Task: estimate the rev-vdW-DF2 result for atomic Br adsorbed on Si-terminated Mo3Si(110) precovered with 14.8 Si per nm² (1.35 nm² cell) (remark: the surface itself rearranges; the layer has a lower arrangement that the search missed).
Answer: shortest bond from adsorbate Br to surface Si 2.25 Å